Relaxed structures from a DFT study of Cu on Zn's site at the Se core of the 30° Shockley partial in ZnSe (F-43m)

They can include metastable forms and reference structures, such as a clean host or a free molecule. Learned potentials proposed many of the starting structures, and made any amorphous part.

The defect in the dipole's cell (CuSe288Zn287, charge +3), relaxed in r2SCAN:
576
Lattice="21.4935 -19.6491 0.9503 20.2659 19.6491 -1.1305 0 0 16.0278" pbc="T T T"
Se 11.011 9.388 -0.518
Zn 27.243 10.252 -0.545
Se 27.237 12.696 -0.519
Se 15.706 6.13 -0.362
Zn 24.964 6.972 -0.419
Se 17.995 9.396 -0.375
Se 24.943 9.416 -0.443
Zn 13.336 10.197 -0.427
Zn 20.309 10.213 -0.38
Se 13.356 12.667 -0.429
Se 20.317 12.67 -0.363
Zn 15.685 13.47 -0.363
Zn 22.629 13.491 -0.405
Zn 22.736 3.687 -0.264
Se 22.671 6.133 -0.349
Zn 18.024 6.942 -0.338
Se 22.678 15.95 -0.338
Zn 18.068 16.764 -0.273
Se 20.444 2.857 -0.233
Se 25.245 -0.427 -0.068
Zn 20.61 0.41 -0.082
Zn 27.491 0.462 -0.095
Se 11.408 -0.38 0.018
Zn 18.455 -2.86 0.072
Zn 25.428 -2.885 0.124
Se 30.203 -3.627 0.234
Zn 11.525 -2.837 0.221
Se 27.866 -6.952 0.26
Zn 30.185 -6.127 0.333
Se 9.234 -3.664 0.445
Zn 9.274 -6.123 0.458
Zn 32.554 -2.91 0.574
Se 37.231 -3.714 0.658
Zn 4.723 -2.871 0.712
Se 4.947 -0.418 0.831
Se 39.695 -0.424 0.814
Se 32.773 -0.414 0.851
Zn 2.606 0.425 0.945
Zn 37.412 0.425 0.856
Se 37.593 2.872 1.052
Zn 5.151 3.66 1.203
Zn 33.087 3.798 1.195
Se 33.071 6.216 1.258
Zn 30.743 0.67 1.4
Se 30.759 3.036 1.445
Zn 7.525 6.91 1.443
Zn 28.416 7.029 1.444
Se 28.408 9.46 1.447
Se 9.9 2.769 1.525
Zn 26.077 13.486 1.504
Zn 12.223 3.628 1.639
Se 12.187 6.095 1.566
Se 26.136 6.16 1.581
Zn 14.515 6.919 1.629
Se 14.502 9.382 1.584
Se 21.468 9.396 1.621
Zn 16.825 10.197 1.626
Zn 23.774 10.22 1.568
Se 16.842 12.659 1.638
Se 23.771 12.671 1.59
Zn 19.162 13.48 1.647
Se 16.955 2.857 1.746
Se 23.902 2.855 1.748
Zn 26.166 3.722 1.659
Se 19.191 6.124 1.673
Zn 21.498 6.946 1.652
Se 19.219 15.94 1.715
Zn 21.537 16.777 1.683
Zn 19.266 3.674 1.757
Se 14.818 -0.414 1.927
Se 21.777 -0.421 1.935
Se 28.71 -0.409 1.933
Zn 17.124 0.413 1.911
Zn 24.064 0.411 1.917
Cu 10.248 0.405 1.985
Se 24.295 -16.78 2.109
Zn 19.649 -15.939 2.136
Se 19.622 -3.68 2.084
Se 26.64 -3.681 2.149
Zn 14.97 -2.862 2.11
Zn 21.93 -2.872 2.081
Se 19.708 -13.489 2.206
Se 26.682 -13.528 2.243
Zn 22.028 -12.668 2.2
Se 22.046 -10.215 2.213
Zn 17.418 -9.386 2.237
Zn 24.368 -9.411 2.241
Se 17.38 -6.939 2.209
Se 24.357 -6.95 2.195
Zn 26.678 -6.155 2.248
Zn 19.693 -6.132 2.171
Se 12.666 -3.677 2.225
Zn 28.961 -2.896 2.194
Zn 15.124 -12.632 2.281
Se 29.026 -10.265 2.342
Se 15.102 -10.194 2.309
Zn 12.733 -6.127 2.303
Se 8.117 -0.474 2.259
Zn 10.451 -9.372 2.443
Zn 31.341 -9.432 2.421
Se 31.354 -6.95 2.357
Se 10.421 -6.927 2.458
Zn 33.689 -6.172 2.519
Zn 8.113 -2.859 2.536
Se 33.735 -3.694 2.579
Se 5.822 -3.713 2.703
Zn 36.086 -2.896 2.665
Se 36.241 -0.429 2.844
Zn 40.885 0.426 2.808
Se 1.428 -0.412 2.929
Zn 33.994 0.465 2.876
Zn 6.038 0.479 2.981
Zn 36.483 3.723 3.068
Se 6.309 2.89 3.248
Se 34.16 2.892 3.174
Zn 31.91 7.035 3.271
Se 29.594 6.238 3.434
Zn 8.701 3.587 3.48
Zn 29.559 3.827 3.462
Se 8.69 6.068 3.467
Se 11.012 9.385 3.488
Zn 27.233 10.241 3.465
Se 27.22 12.679 3.496
Se 15.692 6.112 3.645
Zn 11.009 6.912 3.555
Zn 24.959 6.965 3.588
Se 17.988 9.386 3.632
Se 24.934 9.408 3.565
Zn 13.336 10.196 3.579
Zn 20.303 10.206 3.627
Se 13.357 12.666 3.576
Se 20.31 12.662 3.645
Zn 15.687 13.471 3.642
Zn 22.62 13.488 3.606
Se 13.427 2.838 3.677
Se 27.339 2.888 3.666
Zn 15.755 3.658 3.728
Zn 22.729 3.681 3.742
Se 22.665 6.127 3.657
Zn 18.011 6.93 3.669
Se 22.661 15.944 3.675
Zn 18.075 16.768 3.727
Se 20.436 2.851 3.772
Se 18.293 -0.417 3.922
Se 25.246 -0.429 3.936
Zn 13.594 0.398 3.879
Zn 20.595 0.405 3.918
Zn 27.491 0.463 3.91
Se 11.256 -0.467 3.977
Se 20.797 -16.774 4.124
Zn 23.128 -15.948 4.12
Se 16.133 -3.677 4.117
Se 23.118 -3.687 4.097
Zn 18.44 -2.866 4.073
Zn 25.43 -2.887 4.13
Se 23.188 -13.495 4.195
Zn 18.569 -12.661 4.216
Zn 25.517 -12.691 4.24
Se 18.57 -10.212 4.235
Se 25.537 -10.229 4.248
Zn 20.887 -9.4 4.215
Se 20.862 -6.947 4.178
Zn 16.209 -6.127 4.208
Zn 23.178 -6.145 4.189
Se 30.204 -3.628 4.241
Zn 11.496 -2.898 4.238
Se 16.251 -13.482 4.271
Zn 13.937 -9.38 4.316
Zn 27.865 -9.432 4.332
Se 27.867 -6.954 4.268
Se 13.898 -6.936 4.298
Zn 30.186 -6.127 4.341
Se 11.62 -10.181 4.429
Zn 9.255 -6.154 4.489
Se 9.21 -3.712 4.525
Zn 32.553 -2.91 4.58
Se 37.236 -3.713 4.662
Zn 4.704 -2.874 4.736
Se 39.715 -0.42 4.8
Se 4.836 -0.416 4.886
Se 32.771 -0.415 4.856
Zn 37.427 0.423 4.854
Zn 2.552 0.439 4.958
Se 37.597 2.871 5.057
Zn 5.115 3.707 5.239
Zn 33.086 3.795 5.195
Se 33.07 6.213 5.251
Zn 30.741 0.669 5.403
Se 30.758 3.035 5.449
Se 9.91 2.787 5.546
Zn 7.525 6.906 5.456
Zn 28.414 7.02 5.451
Se 28.406 9.449 5.453
Zn 26.063 13.479 5.517
Se 12.192 6.101 5.576
Se 26.134 6.154 5.586
Zn 14.514 6.923 5.638
Se 14.503 9.384 5.59
Se 21.461 9.389 5.628
Zn 16.824 10.198 5.633
Zn 23.766 10.213 5.576
Se 16.839 12.659 5.645
Se 23.76 12.661 5.601
Se 16.944 2.853 5.749
Zn 12.23 3.639 5.663
Zn 26.164 3.717 5.664
Se 19.184 6.118 5.678
Zn 21.492 6.939 5.659
Zn 19.157 13.48 5.653
Se 19.208 15.939 5.723
Zn 21.524 16.778 5.694
Se 23.9 2.851 5.752
Zn 19.257 3.668 5.762
Se 14.786 -0.416 5.903
Se 21.775 -0.424 5.93
Se 28.708 -0.41 5.939
Zn 17.106 0.409 5.894
Zn 24.062 0.408 5.919
Zn 10.084 0.358 5.995
Se 24.27 -16.766 6.128
Zn 19.654 -15.941 6.137
Se 19.619 -3.682 6.081
Zn 14.96 -2.862 6.109
Zn 21.928 -2.876 6.083
Se 19.711 -13.491 6.211
Zn 22.033 -12.673 6.202
Se 22.047 -10.218 6.219
Zn 17.416 -9.389 6.239
Zn 24.369 -9.414 6.246
Se 24.357 -6.952 6.202
Se 17.379 -6.941 6.206
Zn 19.692 -6.134 6.174
Se 12.662 -3.694 6.239
Se 26.639 -3.682 6.156
Zn 28.961 -2.897 6.201
Se 26.671 -13.493 6.261
Zn 15.124 -12.635 6.283
Se 15.101 -10.197 6.306
Zn 26.678 -6.156 6.255
Zn 12.731 -6.142 6.308
Se 29.028 -10.266 6.351
Zn 10.453 -9.396 6.45
Zn 31.342 -9.434 6.428
Se 31.355 -6.952 6.364
Se 10.427 -6.957 6.471
Zn 33.689 -6.173 6.524
Se 33.735 -3.694 6.584
Zn 8.086 -2.865 6.57
Se 5.804 -3.729 6.722
Zn 36.086 -2.895 6.667
Se 36.241 -0.428 6.84
Zn 40.865 0.425 6.82
Se 1.398 -0.411 6.949
Zn 5.992 0.445 6.896
Zn 33.994 0.467 6.878
Se 8.15 -0.529 7.077
Zn 36.481 3.725 7.071
Se 6.283 2.87 7.243
Se 34.158 2.895 7.179
Zn 31.915 7.008 7.272
Se 29.593 6.228 7.44
Zn 8.662 3.57 7.483
Zn 29.557 3.818 7.469
Se 8.687 6.053 7.481
Se 11.009 9.381 7.497
Zn 27.235 10.231 7.471
Se 27.228 12.669 7.501
Zn 11.005 6.906 7.562
Zn 24.959 6.961 7.594
Se 17.988 9.389 7.639
Se 24.935 9.403 7.571
Zn 13.333 10.193 7.586
Zn 20.301 10.207 7.634
Se 13.353 12.663 7.583
Zn 15.681 13.469 7.648
Zn 22.614 13.488 7.612
Se 13.454 2.845 7.691
Se 27.336 2.884 7.672
Zn 15.769 3.672 7.741
Zn 22.731 3.68 7.747
Se 15.698 6.123 7.653
Se 22.665 6.125 7.662
Zn 18.016 6.935 7.677
Se 20.305 12.662 7.652
Se 22.65 15.944 7.687
Zn 18.06 16.765 7.732
Se 20.439 2.851 7.773
Se 18.299 -0.415 7.904
Se 25.242 -0.43 7.941
Zn 13.7 0.405 7.937
Zn 20.6 0.405 7.912
Zn 27.489 0.459 7.917
Se 11.43 -0.447 8.038
Se 20.783 -16.773 8.137
Zn 23.109 -15.942 8.133
Se 16.142 -3.681 8.107
Se 23.114 -3.687 8.102
Zn 18.447 -2.863 8.071
Zn 25.427 -2.888 8.136
Se 23.181 -13.489 8.208
Zn 18.567 -12.66 8.219
Se 18.566 -10.211 8.241
Zn 20.885 -9.4 8.219
Se 20.859 -6.946 8.183
Zn 16.215 -6.132 8.208
Zn 23.176 -6.146 8.195
Se 30.205 -3.627 8.248
Se 16.247 -13.48 8.277
Zn 25.508 -12.679 8.261
Se 25.535 -10.22 8.261
Zn 13.943 -9.395 8.319
Zn 27.865 -9.43 8.339
Se 13.909 -6.953 8.296
Se 27.867 -6.952 8.275
Zn 30.187 -6.126 8.347
Zn 11.523 -2.882 8.264
Se 11.632 -10.213 8.425
Zn 9.275 -6.185 8.507
Se 9.249 -3.75 8.55
Zn 32.556 -2.909 8.586
Se 37.225 -3.715 8.668
Zn 4.691 -2.868 8.739
Se 39.686 -0.422 8.804
Se 4.815 -0.41 8.9
Se 32.776 -0.414 8.863
Zn 37.406 0.425 8.859
Zn 2.53 0.435 8.976
Se 37.586 2.873 9.065
Zn 5.109 3.692 9.236
Zn 33.086 3.794 9.205
Se 33.069 6.212 9.265
Zn 30.743 0.666 9.411
Se 30.758 3.033 9.457
Zn 7.518 6.908 9.458
Zn 28.413 7.008 9.458
Se 28.409 9.435 9.459
Zn 26.062 13.452 9.515
Se 9.901 2.755 9.569
Se 12.189 6.093 9.583
Se 26.132 6.149 9.593
Zn 14.513 6.92 9.645
Se 14.499 9.382 9.598
Se 21.463 9.391 9.634
Zn 16.821 10.196 9.64
Zn 23.768 10.206 9.581
Se 23.756 12.654 9.604
Zn 12.238 3.631 9.665
Zn 26.164 3.713 9.671
Se 19.193 6.126 9.685
Zn 21.499 6.942 9.665
Se 16.833 12.657 9.652
Zn 19.15 13.477 9.66
Se 19.19 15.935 9.729
Zn 21.501 16.775 9.695
Se 16.972 2.861 9.754
Se 23.899 2.85 9.758
Zn 19.276 3.679 9.769
Se 14.9 -0.422 9.924
Se 21.772 -0.422 9.934
Se 28.708 -0.41 9.946
Zn 17.183 0.419 9.912
Zn 24.06 0.407 9.925
Se 24.259 -16.768 10.138
Zn 19.642 -15.936 10.144
Se 19.616 -3.678 10.087
Zn 15.009 -2.869 10.118
Zn 21.927 -2.873 10.089
Zn 10.325 0.388 10.06
Se 19.704 -13.487 10.218
Zn 22.025 -12.666 10.21
Se 22.044 -10.212 10.226
Zn 17.415 -9.387 10.247
Se 17.376 -6.939 10.215
Se 24.355 -6.948 10.211
Zn 19.69 -6.131 10.18
Se 12.722 -3.72 10.228
Se 26.638 -3.68 10.163
Zn 28.96 -2.896 10.207
Se 26.667 -13.506 10.271
Zn 15.123 -12.634 10.292
Se 15.098 -10.196 10.32
Zn 24.366 -9.409 10.258
Zn 12.758 -6.166 10.313
Zn 26.676 -6.154 10.262
Se 29.025 -10.266 10.358
Zn 10.469 -9.453 10.447
Zn 31.34 -9.432 10.434
Se 31.354 -6.951 10.371
Se 10.467 -7.024 10.456
Zn 33.688 -6.172 10.532
Se 33.734 -3.694 10.593
Zn 8.11 -3.056 10.601
Se 5.79 -3.75 10.724
Zn 36.084 -2.894 10.677
Zn 40.823 0.432 10.821
Se 1.344 -0.413 10.948
Se 36.243 -0.427 10.856
Zn 5.826 0.451 10.946
Zn 33.995 0.466 10.89
Zn 36.479 3.726 11.082
Se 8.068 -0.594 11.229
Se 6.294 2.846 11.246
Se 34.156 2.894 11.19
Zn 31.915 7.013 11.29
Zn 8.688 3.58 11.512
Zn 29.558 3.819 11.477
Se 8.684 6.056 11.482
Se 29.594 6.229 11.45
Se 11.008 9.384 11.502
Zn 27.234 10.218 11.476
Se 27.231 12.655 11.501
Zn 11.006 6.911 11.566
Zn 24.961 6.959 11.602
Se 17.99 9.393 11.646
Se 24.934 9.4 11.577
Zn 13.334 10.196 11.592
Zn 20.304 10.205 11.64
Se 13.354 12.666 11.59
Zn 22.609 13.474 11.616
Se 13.482 2.856 11.69
Se 27.337 2.885 11.681
Zn 15.796 3.683 11.74
Se 15.708 6.131 11.658
Se 22.668 6.128 11.671
Zn 18.024 6.94 11.682
Se 20.3 12.659 11.658
Zn 15.683 13.471 11.657
Se 22.623 15.928 11.685
Zn 18.063 16.768 11.746
Se 20.447 2.855 11.784
Zn 22.737 3.683 11.756
Se 18.326 -0.411 11.938
Se 25.24 -0.428 11.949
Zn 13.803 0.43 11.92
Zn 20.619 0.409 11.931
Zn 27.488 0.46 11.923
Se 11.551 -0.47 12.008
Se 20.773 -16.769 12.143
Zn 23.099 -15.933 12.136
Se 16.156 -3.68 12.133
Se 23.112 -3.683 12.11
Zn 18.459 -2.86 12.087
Zn 25.425 -2.886 12.143
Se 23.176 -13.484 12.215
Zn 18.565 -12.658 12.23
Se 18.565 -10.209 12.249
Zn 20.883 -9.398 12.229
Se 20.857 -6.943 12.191
Zn 16.221 -6.13 12.224
Zn 23.174 -6.142 12.203
Zn 11.598 -2.922 12.239
Se 16.246 -13.48 12.287
Zn 25.506 -12.686 12.269
Se 25.534 -10.225 12.269
Zn 13.941 -9.389 12.335
Zn 27.862 -9.429 12.344
Se 27.866 -6.952 12.281
Se 13.911 -6.944 12.323
Se 30.203 -3.627 12.255
Zn 30.185 -6.127 12.355
Se 11.63 -10.207 12.454
Zn 9.306 -6.314 12.481
Se 9.358 -3.888 12.481
Zn 32.554 -2.91 12.594
Se 37.227 -3.713 12.679
Zn 4.654 -2.905 12.737
Se 39.699 -0.419 12.833
Se 4.666 -0.438 12.888
Se 32.773 -0.414 12.872
Zn 37.414 0.424 12.877
Zn 2.418 0.463 12.976
Se 37.588 2.872 13.074
Zn 5.124 3.677 13.242
Zn 33.086 3.796 13.216
Se 33.069 6.214 13.28
Zn 30.741 0.668 13.42
Se 30.758 3.034 13.467
Zn 7.516 6.909 13.461
Zn 28.416 7.018 13.467
Se 28.412 9.447 13.471
Zn 26.075 13.473 13.516
Se 9.965 2.815 13.559
Se 12.206 6.125 13.586
Se 26.136 6.155 13.603
Zn 14.53 6.938 13.65
Se 14.507 9.396 13.605
Se 21.469 9.397 13.642
Zn 16.829 10.204 13.647
Zn 23.774 10.216 13.588
Se 23.769 12.666 13.607
Se 8.16 -0.593 13.681
Zn 12.286 3.674 13.666
Zn 26.167 3.718 13.681
Se 19.196 6.131 13.693
Zn 21.502 6.948 13.674
Se 16.84 12.664 13.66
Zn 19.158 13.48 13.669
Se 19.204 15.939 13.74
Zn 21.518 16.772 13.71
Se 16.973 2.866 13.765
Se 23.903 2.854 13.769
Zn 19.279 3.682 13.777
Zn 17.182 0.424 13.935
Zn 24.065 0.41 13.938
Se 14.896 -0.412 13.954
Se 21.779 -0.419 13.955
Se 28.707 -0.409 13.953
Zn 10.421 0.435 13.961
Se 24.256 -16.759 14.14
Se 19.622 -3.677 14.104
Zn 15.01 -2.859 14.136
Zn 21.931 -2.87 14.101
Zn 19.642 -15.936 14.156
Se 19.704 -13.487 14.228
Zn 22.026 -12.668 14.223
Se 22.044 -10.214 14.235
Se 17.38 -6.938 14.229
Se 24.355 -6.948 14.217
Zn 19.693 -6.129 14.192
Se 26.637 -3.68 14.17
Zn 28.959 -2.896 14.214
Se 26.669 -13.52 14.277
Zn 15.123 -12.633 14.302
Se 15.1 -10.195 14.331
Zn 17.416 -9.386 14.258
Zn 24.366 -9.41 14.264
Zn 26.676 -6.154 14.269
Zn 12.75 -6.137 14.333
Se 12.712 -3.684 14.271
Se 29.024 -10.266 14.362
Zn 31.34 -9.433 14.44
Se 31.354 -6.951 14.378
Zn 8.144 -3.033 14.396
Zn 10.467 -9.423 14.479
Se 10.458 -6.987 14.506
Zn 33.688 -6.173 14.54
Se 33.734 -3.694 14.601
Se 5.825 -3.722 14.698
Zn 36.084 -2.895 14.687
Zn 5.938 0.445 14.772
Se 36.24 -0.429 14.866
Zn 40.847 0.429 14.858
Zn 33.993 0.467 14.898
Se 1.38 -0.418 14.998
Zn 36.48 3.726 15.09
Se 6.353 2.816 15.228
Se 34.157 2.894 15.198
Zn 31.914 7.022 15.301
Zn 8.734 3.597 15.517
Zn 29.559 3.824 15.486
Se 8.689 6.07 15.482
Se 29.595 6.235 15.459
Zn 11.01 6.916 15.573
Se 13.47 2.861 15.701
Se 27.338 2.888 15.689
Zn 15.788 3.68 15.75
Zn 13.703 0.419 15.911
Se 18.314 -0.411 15.96
Se 23.116 -3.684 16.119
Se 20.783 -16.771 16.151
Zn 23.111 -15.94 16.151
Se 23.181 -13.49 16.225
Zn 18.566 -12.659 16.239
Zn 20.885 -9.398 16.237
Se 20.86 -6.944 16.2
Zn 16.219 -6.126 16.234
Zn 23.176 -6.142 16.211
Se 16.151 -3.676 16.15
Se 16.248 -13.48 16.295
Zn 25.511 -12.688 16.274
Se 18.567 -10.209 16.258
Se 25.536 -10.227 16.273
Zn 13.943 -9.383 16.343
Se 13.909 -6.938 16.332
Zn 27.863 -9.43 16.352
Se 11.631 -10.197 16.471
